DFT results

Crystal; Space group; System; observed; Theory; Remark; Result
Au1 Ni2 Pt3; P4/mmm; at 7.5 GPa; -; LDA; -; net moment 0.2 μB/atom
Al2 As5 Ga2 In2 Sb1; P1; -; -; MACE-MPA-0 (machine-learned potential); -; "longitudinal speed of sound in a polycrystal 4.406 km/s; transverse speed of sound in a polycrystal 2.352 km/s; elastic Debye temperature 262.8 K"
Al2 Co4 In1 Mn1; Pmmm; -; -; LDA; -; net moment 0.6 μB/atom
ScAgIn2; Fm-3m; -; -; HSE06; -; volume 21 Å³/atom
Hf2N2Se; Immm; -; -; r2SCAN; doubtful; mean electron mass 0.45 m_e
Al1 Ge2 In3 S2; C2; -; -; LDA; doubtful: the gap is so narrow that the bands may be inverted; mean electron mass 0.03 m_e
Sc2Ru3Ga; Cmmm; on the lattice of Sc2Ru3Sn; -; r2SCAN; -; "electron-phonon coupling constant λ 0.496; electrons' mean free path at 300 K 4.845 nm"
Sc2InGaN4; Pm; on the lattice of Sc2InAlN4; -; PBEsol; -; theoretical band gap 1.6 eV
C1 Si3; Imm2; -4.5% biaxial strain in the (001) plane, other dimensions held; -; Tersoff (force field); -; lowest optical phonon at the zone centre (negative if imaginary) 160.2 cm⁻¹
Y2ScAlN4; Pmmm; -; -; MACE-MPA-0+D3(BJ) (machine-learned potential); -; volume 12 Å³/atom
NbRh2; Cmmm; -; -; RPA@r²SCAN; -; energy of formation -0.5 eV/atom
Hg4SSe3; R-3m; -; -; PBEsol; -; volume 22 Å³/atom
Ba2MgInZn2Ga4; C222; -1.5% biaxial strain in the (001) plane; -; HSE06; -; "energy relative to the unstrained cell 3.422 meV/atom; mean in-plane stress, positive in tension -1.561 GPa"
O6 Pb3 W1; C2/m; -; -; PBEsol; -; energy of formation -1.6 eV/atom
YSeO3F; P21/m; +1.5% uniaxial strain along [100], other dimensions held; -; r2SCAN; -; "energy relative to the unstrained cell 1.860 meV/atom; uniaxial stress, positive in tension 2.315 GPa"
Bi2O2ClI; P4mm; -; -; PBEsol; -; energy of formation -1.2 eV/atom
LaY4; I4/m; -; -; r2SCAN; -; "lattice constant a 8.124 Å; lattice constant c 5.169 Å; density 4.814 g/cm³; mean distance to the nearest neighbour 3.622 Å"
Cd2Ge2AsP2Sb; C2; -; -; HSE06; -; theoretical band gap 0.8 eV
Zr2Cu2Si2AsP; P4mm; -; -; PBEsol; -; bulk modulus 146 GPa
Ag1 Ca1 La1 Zn1; P4mm; -; -; WC; doubtful; mean Fermi velocity 3.217 10⁵ m/s
La3 Sb1 Te2; Immm; -; -; r²SCAN+D3(BJ)+SOC; -; density of states within about 0.2 eV of the Fermi level 0.547 states/eV per atom
Sn2MnTe4; C2/m; -; -; r²SCAN+rVV10; doubtful: it includes the strain energy of another functional's geometry; energy of formation -0.3 eV/atom
Br5 Cs2 Rb2 Tl1; C2; -; -; PBEsol; -; "mean electronic relative permittivity 2.986; long-wavelength refractive index (mean over directions) 1.728"
Ti1 W3; Cmcm; -; -; r2SCAN; -; "density 15.76 g/cm³; mean distance to the nearest neighbour 2.726 Å; lattice constant a 6.332 Å; lattice constant b 8.909 Å; lattice constant c 4.479 Å; mean distance from the W site to its first shell of neighbours 2.906 Å"
Cd2 Co1 Ni1; P4/mmm; -; -; PBEsol+DMFT; -; "largest lasting moment of a d shell in the paramagnet 0.599 μB; largest instantaneous moment of a d shell 1.454 μB; mass enhancement of the quasiparticles 2.085"
C1 Ge7; Pmm2; -; -; SCAN; doubtful: it includes the strain energy of another functional's geometry; energy of formation 0.3 eV/atom
Co1 Ga1 Ni2; P4/mmm; -; -; HSE06; -; net moment 0.7 μB/atom
D019 Fe3Ga; -; +0.8% uniaxial strain along [0001]; -; r²SCAN+SOC; -; theoretical band gap 0.0 eV
Al1 B2 Cr1 Mn1; C2/m; -; -; HSE06; -; energy of formation 0.0 eV/atom
ferroelectric orthorhombic zirconia; -; +0.5% biaxial strain in the (010) plane; -; PBEsol; -; "energy relative to the unstrained cell 0.660 meV/atom; mean in-plane stress, positive in tension 1.861 GPa"
manganese gallate (MnGa2O4); I-4; -; MnGa2O4 (spinel, Fd-3m): ordered moment 3.6 μB (for Mn, Mn2+ on tetrahedral A sites, neutron diffraction); r2SCAN; doubtful: two programs disagree under PBEsol; largest spin moment on one atom 4.244 μB
Al2 Br1 Cl1 S2; Cm; -; -; HSE06+D3; -; theoretical smallest direct gap 4.491 eV